Calculations on the reaction Ru(CH3)Cp(CO)2* → RuCp(CO)2* + CH3* on Ru(0001) precovered with 6.3 CH3 per nm² (1.59 nm² cell) with r2SCAN+rVV10//rev-vdW-DF2 (remark: the same calculation in rev-vdW-DF2 missed its lab check on clean surfaces' barriers; the layer rearranges into a higher form than its reference, and a lower one may exist; the search may have missed a lower arrangement of the layer; any barrier to entering the layer is left out) yield a transition-state energy referenced to the vapor-phase reactant of -0.80 eV.

With rev-vdW-DF2, we obtain for H elimination from adsorbed Ir(hfac)(CO)2, Ir(hfac)(CO)2* → Ir(CF3C(O)CC(CF3)O)(CO)2* + H*, on Ir(211) at a NH precoverage of 7.7 nm⁻² (1.82 nm² cell, hfac: hexafluoroacetylacetonate) (remark: this method missed its lab check on clean surfaces' barriers; the barrier may be far too high, as the path may not begin at the reactant's lowest pose) a transition-state energy referenced to the vapor-phase reactant of -0.16 eV.

With rev-vdW-DF2, we obtain for HCOOH* decomposition to CHOH* + O* over Rh(211) in the presence of coadsorbed ethylcyclopentadienyl (EtCp) at 1.7 nm⁻² (1.78 nm² cell) (remark: this method missed its lab check on clean surfaces' barriers; any barrier to entering the layer is left out) a transition-state energy referenced to the vapor-phase reactant of -0.15 eV.

With rev-vdW-DF2, we obtain for the reaction AlH3(N(CH3)3)* → AlH3* + N(CH3)3* on Al/Ir-terminated IrAl(110) precovered with 3.9 Al per nm² (1.02 nm² cell) (remark: this method missed its lab check on clean surfaces' barriers; the barrier may be far too high, as the path may not begin at the reactant's lowest pose; only an estimate, as no saddle converged) a transition-state energy referenced to the vapor-phase reactant of -1.13 eV and a ΔΔE_TS (covered − clean, each vs. gas phase) of 1.64 eV.

Calculations on the reaction CH3OH* → CH3O* + H* on Mo(110) precovered with 12.5 CO per nm² (1.12 nm² cell) with r2SCAN+rVV10//rev-vdW-DF2 (remark: the same calculation in rev-vdW-DF2 missed its lab check on clean surfaces' barriers; any barrier to entering the layer is left out) yield a transition-state energy referenced to the vapor-phase reactant of -0.37 eV.

With r2SCAN+rVV10//rev-vdW-DF2, we obtain for SiH3N(CH3)2* dissociation into SiH2N(CH3)2* and H* on Si-terminated NbSi2(10-12) with 16.3 preadsorbed F atoms per nm² (1.53 nm² cell) (remark: the same calculation in rev-vdW-DF2 missed its lab check on clean surfaces' barriers; the layer has a lower arrangement that the search missed; the surface itself rearranges; the layer rearranges into a higher form than its reference, and a lower one may exist; may include a further rebuilding of the surface) a transition-state energy referenced to the vapor-phase reactant of 0.25 eV.

Calculations on the reaction SiH4* → SiH3* + H* on Si-terminated tetragonal MoSi2(112) precovered with 9.7 F per nm² (1.24 nm² cell) with r2SCAN+rVV10//rev-vdW-DF2 (remark: the same calculation in rev-vdW-DF2 missed its lab check on clean surfaces' barriers; the barrier may be too high, as the path starts above the reactants' lowest state; the surface itself rearranges; the layer rearranges into a higher form than its reference, and a lower one may exist; may include a further rebuilding of the surface) yield a transition-state energy referenced to the vapor-phase reactant of 0.74 eV and a ΔΔE_TS (covered − clean, each vs. gas phase) of 0.58 eV.

Calculations on the reaction Si2Cl6* → 2 SiCl3* on Si-terminated NiSi2(111) precovered with 5.2 CH2CHCH2 per nm² (1.15 nm² cell) with RPBE//rev-vdW-DF2 (remark: the layer has a lower arrangement that the search missed; the barrier may be too high, as the path starts above the reactants' lowest state; the surface itself rearranges; the layer rearranges into a higher form than its reference, and a lower one may exist; the search may have missed a lower arrangement of the layer; the barrier may be too low, as DFT didn't follow the whole path) yield a transition-state energy referenced to the vapor-phase reactant of 8.92 eV.

With RPBE//rev-vdW-DF2, we obtain for the reaction Co(iPr-amd)2* → Co(iPr-amd)* + iPr-amd* on Co/Si-terminated CoSi2(110) (iPr-amd: N,N'-diisopropylacetamidinate) (remark: the surface itself rearranges; may be bound too weakly, as this method favours another spin; DFT didn't follow the whole path; further bonds break past the saddle) a transition-state energy referenced to the vapor-phase reactant of 1.41 eV.

Calculations on the reaction Ru(C6H6)(chd)* → Ru(cyclo[CH2CHCHCHCHCH])(C6H6)* + H* on Al-terminated RuAl(100) precovered with 6.2 CH3 per nm² (1.61 nm² cell, chd: 1,3-cyclohexadiene) with rev-vdW-DF2 (remark: this method missed its lab check on clean surfaces' barriers; any barrier to entering the layer is left out) yield a transition-state energy referenced to the vapor-phase reactant of 0.10 eV.

With optB88-vdW//rev-vdW-DF2, we obtain for the reaction SiCl2I2* → SiClI2* + Cl* on Si/Ti-terminated Ti5Si3(0001) (remark: the same calculation in rev-vdW-DF2 missed its lab check; the program warned about an electronic state; it probably has a faster way to split; only an estimate, as no saddle converged; a reactant or product has no intact minimum) a transition-state energy referenced to the vapor-phase reactant of -2.98 eV.

With RPBE//rev-vdW-DF2, we obtain for Si3H8* → SiH3SiH2SiH2* + H* on a RuSi(110) slab (CsCl type, Ru/Si-terminated) with a preadsorbed Cl coverage of 7.2 nm⁻² (0.97 nm² cell) (remark: the barrier may be too high, as the path starts above the reactants' lowest state; the saddle has no imaginary mode on a rigid slab; the surface itself rearranges; the layer rearranges into a higher form than its reference, and a lower one may exist; any barrier to entering the layer is left out; the saddle is mainly another motion than the bond's breaking; the top lies below the separated reactants or products) a transition-state energy referenced to the vapor-phase reactant of 0.89 eV.

Calculations on SiH2I2* dissociation to SiHI2* + H* on the (110) face of Si-terminated Mo3Si carrying 3.7 N(CH3)2 per nm² (1.35 nm² cell) with optB88-vdW//rev-vdW-DF2 (remark: the same calculation in rev-vdW-DF2 missed its lab check on clean surfaces' barriers; the layer rearranges into a higher form than its reference, and a lower one may exist; the search may have missed a lower arrangement of the layer; any barrier to entering the layer is left out) yield a transition-state energy referenced to the vapor-phase reactant of -1.00 eV.

Calculations on the reaction SiH3CH3* → CH3* + SiH3* on Si-terminated TaSi2(10-12) precovered with 7.9 CH3O per nm² (1.53 nm² cell) with rev-vdW-DF2 (remark: this method missed its lab check on clean surfaces' barriers; the layer has a lower arrangement that the search missed; the barrier may be too high, as the path starts above the reactants' lowest state; the surface itself rearranges; counts from the reactant's rearranged layer; the top may be too high, as its layer is in a higher form than the reactant's; the search may have missed a lower arrangement of the layer; may include a further rebuilding of the surface) yield a transition-state energy referenced to the vapor-phase reactant of 3.39 eV.

Calculations on the decomposition of SiH3N(CH3)2* into SiH2N(CH3)2* and H* over Si-terminated C54 TiSi2(111) with CH3CH(CH3)O preadsorbed at 4.4 × 10¹⁴ cm⁻² (1.36 nm² cell) with RPBE//rev-vdW-DF2 (remark: the layer has a lower arrangement that the search missed; the surface itself rearranges; counts from the reactant's rearranged layer; the top may be too high, as its layer is in a higher form than the reactant's; the search may have missed a lower arrangement of the layer) yield a transition-state energy referenced to the vapor-phase reactant of 3.14 eV.

Calculations on the reaction Al(C2H5)2(Cp)* → Al(C2H5)2* + (Cp)* on Al-terminated Ni2Al3(10-11) with RPBE//rev-vdW-DF2 (remark: the barrier may be too low, as DFT didn't follow the whole path) yield a transition-state energy referenced to the vapor-phase reactant of -0.14 eV.

Calculations on SiH3Cl* → SiH3* + Cl* on F-precovered, Si-terminated tetragonal WSi2(112) (16.9 F/nm²) (1.24 nm² cell) with rev-vdW-DF2 (remark: this method missed its lab check on clean surfaces' barriers; the layer has a lower arrangement that the search missed; the surface itself rearranges; the layer rearranges into a higher form than its reference, and a lower one may exist; may include a further rebuilding of the surface) yield a transition-state energy referenced to the vapor-phase reactant of 3.88 eV.

With rev-vdW-DF2, we obtain for the reaction Cu(P(CH3)3)(Cp)* → Cu(P(CH3)3)* + (Cp)* on Al-terminated θ-CuAl2(001) precovered with 6.6 CH3 per nm² (1.83 nm² cell) (remark: this method missed its lab check on clean surfaces' barriers; the saddle has no imaginary mode on a rigid slab; the surface itself rearranges; the layer rearranges into a higher form than its reference, and a lower one may exist) a transition-state energy referenced to the vapor-phase reactant of -0.11 eV.

With optB88-vdW//rev-vdW-DF2, we obtain for the reaction Ni(tmeda)Cl2* → Ni(CH3N(CH2)CH2CH2N(CH3)CH3)Cl2* + H* on Ni/Si-terminated NiSi(111) precovered with 3.9 I per nm² (1.54 nm² cell, tmeda: tetramethylethylenediamine) (remark: the same calculation in rev-vdW-DF2 missed its lab check on clean surfaces' barriers; the barrier may be too high, as the path starts above the reactants' lowest state; the barrier may be too low, as DFT didn't follow the whole path; any barrier to entering the layer is left out) a transition-state energy referenced to the vapor-phase reactant of 0.16 eV.

With r2SCAN+rVV10//rev-vdW-DF2, we obtain for the reaction NiCp(NO)* → Ni(Cp)* + NO* on Al/Ni-terminated NiAl(110) precovered with 3.0 (Cp) per nm² (1.64 nm² cell) (remark: the same calculation in rev-vdW-DF2 missed its lab check on clean surfaces' barriers; any barrier to entering the layer is left out) a transition-state energy referenced to the vapor-phase reactant of -1.06 eV.

With r2SCAN+rVV10//rev-vdW-DF2, we obtain for Ni(CH2CHCH2)2* → Ni(CH2CHCH2)(CH2CCH2)* + H* over Ni-terminated δ-Ni2Si(100) (axes b < a < c) in the presence of 13.4 Si per nm² (1.05 nm² cell) (remark: the same calculation in rev-vdW-DF2 missed its lab check on clean surfaces' barriers; the barrier may be far too high, as the path may not begin at the reactant's lowest pose; the surface itself rearranges; DFT didn't follow the whole path) a transition-state energy referenced to the vapor-phase reactant of -1.58 eV.

With r2SCAN+rVV10//rev-vdW-DF2, we obtain for the reaction H2* → 2 H* on Al-terminated γ-TiAl(110) precovered with 7.3 I per nm² (1.37 nm² cell) (remark: the same calculation in rev-vdW-DF2 missed its lab check on clean surfaces' barriers; the surface itself rearranges; counts from the reactant's rearranged layer; the search may have missed a lower arrangement of the layer; may include a further rebuilding of the surface; the saddle is mainly another motion than the bond's breaking; the slab's lower magnetic state isn't used) a transition-state energy referenced to the vapor-phase reactant of 0.76 eV.